DFT results

Within r²SCAN+rVV10, the reaction [C6H5O3P]H* + MoO2Cl2 → [C6H5O3P]MoO2Cl* + HCl at a full inhibitor layer of phenylphosphonic acid (bound by PhPO3H2 + OH* → PC6H6O3* + H2O; 3.4 per nm²) on a-SiO2 (4.1 OH/nm²) (cell footprint 1.45 nm²) (remark: one patch of a glass that a learned potential made; the slab has a lower form) is found to have a Bader charge of the reacting H atom at the transition state of 0.69 e, a Bader charge of the reacting Mo atom at the transition state of 2.58 e and a Bader charge of the reacting Cl atom at the transition state of -0.56 e.